Simulation summary

crystal & case & theory & remark & result \\
\hline
amorphous InGaZnO4 of low density (5.24 g/cm³) & random atom, defect-free & LAK ΔSCF on r2SCAN geometries & not checked against measurements; a learned potential made the glass & core-level O 1s binding-energy shift (relative to its element's mean in the defect-free film, mean over 64 sites) 0.03 eV; core-level O 1s binding-energy shift (relative to its element's mean in the defect-free film, lowest of 64 sites) -0.80 eV; core-level O 1s binding-energy shift (relative to its element's mean in the defect-free film, highest of 64 sites) 0.85 eV; scatter (1σ) of the core-level O 1s binding-energy shift (over 64 sites) 0.41 eV; core-level O 1s binding-energy shift (relative to its element's mean in the defect-free film, mean over the 6 sites where it's bonded to 2 Ga and 1 Zn) 0.20 eV; core-level O 1s binding-energy shift (relative to its element's mean in the defect-free film, mean over the 3 sites where it's bonded to 3 Ga) 0.59 eV \\
α-quartz SiO2(0001) with 9.7 geminal silanols per nm², after adsorbing 4.2 HF per nm² & removal of one surface atom as SiF4(g), 1.44 nm² cell & r2SCAN+rVV10 & not checked against measurements; a rebuilt layer, which a real surface needn't reach; an upper bound & removal energy (at the easiest site found, with any ligands taken from the surface) 3.58 eV \\